{"compound": "dissociation step *CCHCHCCHCO → *CHCCHCHC + *CO on the (211) facet of Rh", "method": "RPBE//rev-vdW-DF2", "remark": "not checked against measurements", "ΔE_rxn (species adsorbed separately) [eV]": -1.10}
{"compound": "reaction Al(N(CH3)2)(dmap)* → Al(N(CH3)2)* + dmap* on Al-terminated θ-CuAl2(001)", "system": "dmap: 1-dimethylamino-2-propoxide", "method": "RPBE//rev-vdW-DF2", "remark": "this method puts whole depositions too far uphill", "ΔE_rxn (species adsorbed separately) [eV]": 0.07}
{"compound": "non-crystalline Al2O3 with 7.2 surface OH groups per square nanometer", "system": "reaction OH* + iPrOH → OiPr* + H2O (iPrOH = isopropanol), 1.11 nm² cell", "method": "rev-vdW-DF2//r2SCAN+rVV10", "remark": "not checked against measurements; one patch of a glass that a learned potential made; the slab has a lower form", "energy change of reaction from isolated reactants to adsorbed products [eV]": -0.67, "energy of the separated products relative to the separated reactants [eV]": -0.09, "product desorption energy [eV]": 0.58}
{"compound": "transfer of one CH3NC(CH3)NCH2 ligand from adsorbed Ir(CH3NC(CH3)NCH2)(CO)2 onto the Al/Ir-terminated IrAl(110) surface to leave adsorbed Ir(CO)2", "method": "rev-vdW-DF2", "remark": "this method puts whole depositions too far uphill", "ΔE_rxn (species adsorbed separately) [eV]": -0.66}